crystal  symmetry  system  functional  remark  result
C  Fd-3m  Be–B complex (Be_C–B_C), charge 0, spin 1/2, about Cs symmetry, nucleus: Be with 3 C at 1.60 to 1.68 Å and 1 B at 2.03 Å, part of the defect, 1.68 Å from the atom with the most spin  PBEsol on HSE06 geometries  probably depends on the cell's size  isotropic ⁹Be hyperfine coupling a 0.66 MHz; axial ⁹Be hyperfine coupling b (A∥ = a + 2b) -2.52 MHz; quadrupole coupling eQVzz/h of ⁹Be 2.75 MHz; net spin on the atom (in its Voronoi cell) 0.072 electrons
Si3H8* → SiH3SiHSiH3* + H* on O-precovered, Si-terminated tetragonal WSi2(112) (12.9 O/nm²)  -  simulation cell of 1.24 nm² in the surface plane  RPBE//rev-vdW-DF2  not checked against measurements; the surface itself rearranges; it may split as it lands; may include a further rebuilding of the surface  reaction energy (each species adsorbed separately) -0.25 eV
amorphous In-Ga oxide (In:Ga = 1:2)  -  In atom (bonded to 6 O; 2.95 Å from the defect) at interstitial H (charge +1; as a hydroxyl; nearest metals Ga at 2.3 Å, In at 2.4 Å, In at 2.6 Å, Ga at 2.7 Å and In at 2.9 Å)  HSE06 on r2SCAN geometries  such values missed their lab check, which had only other elements; a learned potential made the glass  quadrupole coupling C_Q of ¹¹⁵In 226 MHz
Zr on Si's site near the interface of orthorhombic Hf0.5Zr0.5O2(100) on amorphous SiO2  -  1.1 Å into the amorphous SiO2 from interface 1, at a site bonded to 4 O  r2SCAN  one site in one model; the same calculation in HSE06 missed its lab check  effective correlation energy U (charge 0) 4.58 eV
epi-Si0.5Ge0.5 on (001) Si with no strain relaxation  -  Ge atom (bonded to 3 Si at 2.40 to 2.49 Å; 2.1 Å from the defect's centre; 7.8 Å into the Si0.5Ge0.5 from the other interface) at a Si vacancy (charge -1; spin moment 1 μB; 7.7 Å into the Si0.5Ge0.5 from the interface) in a stack  r2SCAN ΔSCF on HSE06 geometries  atoms' shifts narrowly missed their lab check; one small model of the interface; the mean of any spin-split line  core-level Ge 2p binding-energy shift (relative to the mean line inside the Si0.5Ge0.5 without the defect) -0.86 eV
polar orthorhombic (Pca21) Hf0.5Zr0.5O2 with Ga on 12.5% of the cation sites and compensating vacancies on 3.12% of the O sites  -  (111) film at +2% biaxial strain, one quasi-random Hf14Zr14Ga4O62 cell, uniform polarization reversal with oxygen crossing the cation planes, through Pbcm  PBEsol  not checked against measurements; the polar phase is strongly distorted; includes an atom's hop to another site  switching barrier 135.1 meV per formula unit; energy of the reversed state relative to the start, with the dopants left in place 2.4 meV per formula unit; spontaneous polarization (half the charge switched along c) 81.4 μC/cm²
yttrium aluminum garnet (Y3Al5O12)  -  As on the Y site  r2SCAN with HSE06 band edges  the host's gap may be too narrow  transition level above valence band (0/-2) 4.92 eV; transition level below conduction band (0/-2) 1.33 eV
bare (-111) surface of monoclinic HfO2  -  surface Hf atom (bonded to 6 O, and to O of the adsorbate; 1.3 Å below the adsorbate-free surface's top heavy atom) beside intact adsorbed H2O2, 0.76 nm⁻² coverage  r2SCAN+rVV10  at best metastable, as a reacted form is lower  shortest bond length Hf-O 2.08 Å; longest bond length Hf-O 2.19 Å; bond length Hf-O (to the adsorbate) 2.22 Å
the gas-phase ligand exchange Pt(CH3)3Cp + SiH3N(CH3)2 → Pt(N(CH3)2)(CH3)2Cp + SiH3CH3  -  -  r2SCAN-D4//ωB97X-D3(BJ)  not checked against measurements  reaction enthalpy at 298 K 62.2 kJ/mol
perovskite CaTiO3 containing 1 Ca vacancy and 2 interstitial H per 8 formula units  -  zero-stress geometry in P1, lowest-energy atomic arrangement found, axes chosen so that apc ≤ bpc ≤ cpc  r2SCAN+rVV10  not checked against measurements; the perovskite cell's tilts and polarity may come from its cation order  mean bond angle at the anions that join octahedra 152.8 degrees; largest deviation of a cell angle from 90° 0.8 degrees
parallel-plate capacitor of wurtzite-type Al0.67Sc0.33N(0001) with both Mo(110) plates grounded  -  8 cation planes thick, ordered alloy with zigzag chains of the rarer cation, bcc Mo strained to fit the film, abrupt single-domain model, with Al in place of all the outermost cations at its top interface, polarized toward the top interface  r2SCAN+rVV10  not checked against measurements  out-of-plane zero-field polarization of the structure in the film's middle (counted from the layered hexagonal structure) 107.7 μC/cm²; electric displacement field in the film's middle 108.9 μC/cm²; out-of-plane strain in the film's middle (relative to the bulk at the same in-plane lattice) 0.4 %; mean out-of-plane polar cation-anion offset in the bulk 0.50 Å
Cu  Fm-3m  ordered alloy with Ru on 1 of 16 Cu sites, neutral Cu15Ru cell of symmetry Im-3m, in tension along [110], other stresses relaxed  RPBE  not checked against measurements; earlier instabilities weren't tested; too small to tell from the k-mesh's error  change in the ideal tensile strength from the pure host's 0.4 %
Si2N2O  Cmc2_1  vanadium on the Si site, M_tot = 1 μ_B at q = 0, M_tot = 2 μ_B at q = -1  HSE06  -  mass-weighted displacement ΔQ between the charge states (0/-1) 1.47 amu^½ Å; largest displacement of an atom between the charge states (0/-1) 0.18 Å
tetragonal (P42/nmc) HfO2 with Y on 9.38% of the cation sites and V on 9.38% of the cation sites  -  stress-free, one quasi-random Hf26Y3V3O64 cell  r2SCAN+rVV10  this method missed its lab check; the tetragonal cell is distorted, and is tetragonal only on average; the cell is held, and may deform if free  mean static permittivity (at fixed strain) 37.6; lowest principal static permittivity (at fixed strain) 23.4; middle principal static permittivity (at fixed strain) 39.6; highest principal static permittivity (at fixed strain) 49.7
amorphous SiO2 with 4.1 OH per nm²  -  band of the Si-O stretch of OH bonded to Si (the lower in wavenumber of 2 such; one mode per cell) at the reacting site before the step O-H* + O-SiCl3* → (O)2SiCl2* + HCl (earlier: SiCl4 binds at O-H and loses Cl as HCl), 1.5 nm² cell  PBEsol  such values missed their lab check in r2SCAN+rVV10; one small patch, and a learned potential made the glass  harmonic wavenumber 907 cm-1
amorphous In-Ga-Zn-O (In:Ga:Zn = 2:3:1)  -  In atom (bonded to 5 O at 2.02 to 2.51 Å), defect-free, melt-quenched sample 4  r2SCAN  such values missed their lab check, which had only other elements; a learned potential made the glass  quadrupole coupling C_Q of ¹¹⁵In 128 MHz; field-gradient asymmetry η 0.36
a-GaZnO (Ga:Zn = 5:1)  -  Ga atom (bonded to 4 O; 3.34 Å from the defect) at an O vacancy holding two H (charge +2; as one H on metal and a hydroxyl; the missing O was bonded to 3 Ga; nearest metals Ga at 1.8 Å, Ga at 1.8 Å, Ga at 2.5 Å, Ga at 3.3 Å and Ga at 3.4 Å)  r2SCAN  not checked against measurements; a learned potential made the glass; without the cell's charged background, about 0.2 eV higher per unit of positive charge; with the core hole its sign may differ  initial-state Ga 1s binding-energy shift (relative to its element's mean in the defect-free film) 0.24 eV; initial-state Ga 1s binding-energy shift (relative to the same atom without the defect) 0.06 eV
C2H4 on bare La2O3(0001) in its hexagonal polymorph  -  molecularly adsorbed at 0.83 per nm²  rev-vdW-DF2//r2SCAN+rVV10  -  adsorption energy (negative if bound) -0.31 eV
HCOOH(ads) → HCO(ads) + OH(ads) on Cl-covered Rh(211), initial Cl coverage 5.6 atoms nm⁻²  -  simulation cell of 1.07 nm² in the surface plane  harmonic transition-state theory on RPBE//rev-vdW-DF2  the barrier may be too high, as the path starts above the reactants' lowest state; the layer rearranges into a higher form than its reference, and a lower one may exist  log10 of the backward rate constant in s⁻¹ (300 °C, per site at unit coverages) 5.4; log10 of the reaction probability per collision from the gas (300 °C, if the layer doesn't block it) -18.8
amorphous-phase SnO2  -  one H2O molecule, at one cell's bottleneck, in a ring of 5 Sn and 5 O atoms, centred 0.96 Å from the nearest atom of the undisturbed glass, closest contact H to O 1.33 Å, at the transition state  r2SCAN+rVV10  a learned potential made the glass; bonds of the glass change; for the intact gas, which may also react with the glass; the barrier is only a lower bound for its path  harmonic wavenumber of the guest with the glass held still (highest mode) 3390 cm-1; harmonic wavenumber of the guest with the glass held still (2nd highest mode) 2450 cm-1; harmonic wavenumber of the guest with the glass held still (3rd highest mode) 1650 cm-1; harmonic wavenumber of the guest with the glass held still (4th highest mode) 1240 cm-1; harmonic wavenumber of the guest with the glass held still (5th highest mode) 870 cm-1; harmonic wavenumber of the guest with the glass held still (6th highest mode) 570 cm-1
SiHCl2/IrSi(011) (b < a < c setting, Si-terminated) with 5.1 F/nm² preadsorbed  -  simulation cell of 1.57 nm² in the surface plane  optB88-vdW//rev-vdW-DF2  the same calculation in rev-vdW-DF2 missed its lab check on clean surfaces  formation energy (against HCl(g), SiH4(g) and H2(g)) -3.00 eV
AlHBr on aluminum-terminated D0₂₃-structured ZrAl3(110)  -  -  optB88-vdW//rev-vdW-DF2  the same calculation in rev-vdW-DF2 missed its lab check  formation energy (against Al(s) and HBr(g)) -2.04 eV
transition state of C penetration into the stepped Ru(10-15) surface  -  1.0 carbon atoms nm⁻², on the path linking the energetically preferred shallow (≤ 2.15 Å) and deeper (2.15–4.3 Å) subsurface positions  rev-vdW-DF2  -  vibrational frequency of C in the fixed host (lower of two modes across the path) 716 cm⁻¹; vibrational frequency of C in the fixed host (higher of two modes across the path) 879 cm⁻¹
Al2O3(1-102) (α phase, clean surface)  -  ordered monolayer of the thiol C12H26S (R-SH → RS* + H*, R = dodecyl, H* on a surface anion), 1-molecule cell, 4.11 molecules/nm²  r2SCAN+rVV10 on rev-vdW-DF2 geometries  this kind of calculation missed its lab check; such changes were mostly too negative  change in work function on coating (the step in the vacuum level, with no band bending) 0.32 eV
4H-SiC  P6_3mc  Sc–F complex (Sc_Si–F_C), 4H polytype, charge +2, on the C site with 4 Si at 1.88 to 1.90 Å and the Si site with 4 C at 1.88 to 1.89 Å, atom: F with 3 Si at 1.87 to 2.35 Å and 1 Sc at 2.09 Å, part of the defect  HSE06 ΔSCF on r2SCAN geometries  such values missed their lab check, which had only other elements  core-level F 1s binding-energy shift (relative to F on C's site at charge +1) 1.11 eV
amorphous InGaZnO4 cooled from the melt at 3 K/ps  -  O atom (of those within 4 Å) whose 1s level changes most at interstitial H (charge -1)  r2SCAN ΔSCF  not checked against measurements; a learned potential made the glass; without the cell's charged background, about 0.2 eV higher per unit of positive charge; most sites include a lasting rearrangement of the glass; most sites probably have a lower form  core-level O 1s binding-energy shift (relative to its element's mean in the defect-free film, mean over 31 sites) -0.30 eV; core-level O 1s binding-energy shift (relative to its element's mean in the defect-free film, lowest of 31 sites) -1.11 eV; core-level O 1s binding-energy shift (relative to its element's mean in the defect-free film, highest of 31 sites) 0.75 eV; core-level O 1s binding-energy shift (relative to its element's mean in the defect-free film, mean over the 5 sites where it's bonded to 1 In and 2 Ga) -0.27 eV
amorphous In-Ga oxide (In:Ga = 1:5)  -  H atom (of a hydroxyl; nearest O at 0.983 and 1.76 Å; its O has Ga at 1.83 Å (which has 4 O)) at interstitial H (charge -1; as a hydroxyl; nearest metals Ga at 2.3 Å, Ga at 2.5 Å, Ga at 2.6 Å, Ga at 2.7 Å and Ga at 2.7 Å)  r2SCAN  such values missed their lab check, which had only other elements; a learned potential made the glass; metals trap two of the electrons, and in HSE06 such forms are almost never as stable as charge +1; includes a lasting rearrangement of the glass  quadrupole coupling C_Q of ²H 0.230 MHz; field-gradient asymmetry η 0.05
GaAs (110) surface, otherwise clean  -  reaction Al(CH3)2* → AlCH3* + CH3* (decomposition of an adsorbed fragment; the group's CH3 moves to a surface Ga atom that is bonded to its site, and its Al atom bonds to a surface As atom that is two bonds from its site) at two bonded surface atoms (Ga-CH3 and As-Al(CH3)2), 1.35 nm² slab cell  ωB97M-V//r2SCAN+rVV10  r2SCAN+rVV10 missed its lab check on barriers; the surface rearranged as it relaxed  activation barrier (from the start of the path) 0.53 eV; reverse barrier 0.12 eV
HfO2/Si(001)  -  O atom (bonded to 3 Hf at 2.10 to 2.20 Å; 2.5 Å from the defect's centre; 2.4 Å into the amorphous HfO2 from the interface) at a Si dangling bond (backed by three Si) with added OH (charge 0; 0.5 Å into the amorphous HfO2 from the interface) in a stack  HSE06 ΔSCF  atoms' shifts narrowly missed their lab check; one small model of the interface  core-level O 1s binding-energy shift (relative to the same atom without the defect) 0.31 eV
elementary step CHC(O)CCHO* + * → CHCC(CH)O* + O* on Ir(100)  -  -  harmonic transition-state theory on rev-vdW-DF2  this method missed its lab check on barriers; the barrier may be too low, as DFT didn't follow the whole path  log10 of the forward rate constant in s⁻¹ (200 °C) 2.2; log10 of the forward rate constant in s⁻¹ (300 °C) 4.1; log10 of the forward rate constant in s⁻¹ (400 °C) 5.5; log10 of the backward rate constant in s⁻¹ (300 °C, per site at unit coverages) 4.6
H-terminated Si(110) (one H per surface Si atom)  -  etch step (*Si)(*SiH)2Si• + NF3(g) → (*Si)(*SiH)2SiF + NF2(g) (the dangling bond taking F from NF3), periodic slab with a lateral area of 1.25 nm²  HSE06-D3(BJ)//r2SCAN+rVV10  this method missed its lab check on barriers; semilocal DFT tends to lower or remove radicals' barriers  activation barrier (from the adsorbed state) 0.25 eV; transition-state energy (relative to the separated reactants) 0.15 eV; reverse barrier (from the adsorbed products) 3.43 eV; overall barrier (largest rise from any state to a later one, desorption included) 0.25 eV
HfSiO4  I41/amd  Y on Hf's site next to a vacancy of O, charge 0, spin 1/2, about Cs symmetry, nucleus: O with 1 Si at 1.63 Å and 2 Hf at 2.11 to 2.31 Å, 3.29 Å from the atom with the most spin, mean of 2 alike  r2SCAN on HSE06 geometries  this charge is never the stable one; the sign means little, as η is near 1  quadrupole coupling eQVzz/h of ¹⁷O -2.81 MHz